crystal  case  method  remark  decadic logarithm of the 25 °C gas pressure in bars  decadic logarithm of the 100 °C gas pressure in bars  decadic logarithm of the 400 °C gas pressure in bars
additional Ar atom in a-TiSi  mean over cells, most stable site half filled in equilibrium with ideal Ar gas  RPBE on rescaled r2SCAN geometries  not checked against measurements; a site's energy may be too low, if the glass itself settled; a most stable site has a host atom moved to another place, and a lower one may have been missed; a learned potential made the glass  81.4  66.4  39.7
an extra N atom in amorphous Ru80P20  mean over cells, most stable site half filled in equilibrium with ideal N2 gas  RPBE on rescaled r2SCAN geometries  not checked against measurements; a learned potential made the glass  37.0  31.5  21.5
additional F atom in a-TaC  mean over cells, most stable site half filled in equilibrium with ideal F2 gas  RPBE on rescaled r2SCAN geometries  not checked against measurements; the glass itself settled at a site, which makes this unsure; a most stable site has a host atom moved to another place, and a lower one may have been missed; a site's energy may be too low, if the glass itself settled; a learned potential made the glass  -105.7  -82.8  -42.3
additional O atom in a-TaC  mean over cells, most stable site half filled in equilibrium with ideal triplet O2 gas  PBEsol on rescaled r2SCAN geometries  not checked against measurements; the glass itself settled at a site, which makes this unsure; a most stable site has a host atom moved to another place, and a lower one may have been missed; a site's energy may be too low, if the glass itself settled; a learned potential made the glass  -122.0  -95.6  -48.9
additional Br atom in a-WSi2  mean over cells, most stable site half filled in equilibrium with ideal Br2 gas  RPBE on rescaled r2SCAN geometries  not checked against measurements; the glass itself settled at a site, which makes this unsure; a site's energy may be too low, if the glass itself settled; a most stable site has a host atom moved to another place, and a lower one may have been missed; a learned potential made the glass  70.0  57.8  36.2
additional Cl atom in a-Mo2C  mean over cells, most stable site half filled in equilibrium with ideal Cl2 gas  PBEsol on rescaled r2SCAN geometries  not checked against measurements; a site's energy may be too low, if the glass itself settled; a most stable site has a host atom moved to another place, and a lower one may have been missed; the glass itself settled at a site, which makes this unsure; a learned potential made the glass  31.1  26.8  19.1
additional F atom in a-Ti35Al15N50  mean over cells, most stable site half filled in equilibrium with ideal F2 gas  RPBE on rescaled r2SCAN geometries  not checked against measurements; a cell of the glass isn't fully settled; a most stable site has a host atom moved to another place, and a lower one may have been missed; a learned potential made the glass  -141.8  -111.6  -58.0
additional O atom in a-Ta50N32O18  mean over cells, most stable site half filled in equilibrium with ideal triplet O2 gas  DFT-r2SCAN  not checked against measurements; the glass itself settled at a site, which makes this unsure; a most stable site has a host atom moved to another place, and a lower one may have been missed; a learned potential made the glass  -135.9  -106.6  -54.8
additional Cl atom in a-Ta75Si25  mean over cells, most stable site half filled in equilibrium with ideal Cl2 gas  PBEsol on rescaled r2SCAN geometries  not checked against measurements; a most stable site has a host atom moved to another place, and a lower one may have been missed; the glass itself settled at a site, which makes this unsure; a learned potential made the glass  26.1  22.8  16.8
additional F atom in a-Ru80P20  mean over cells, most stable site half filled in equilibrium with ideal F2 gas  RPBE on rescaled r2SCAN geometries  not checked against measurements; a most stable site has a host atom moved to another place, and a lower one may have been missed; a learned potential made the glass  -2.0  0.1  3.6
additional O atom in a-W36Si14N50  mean over cells, most stable site half filled in equilibrium with ideal triplet O2 gas  DFT-r2SCAN  not checked against measurements; a learned potential made the glass  -137.6  -108.0  -55.6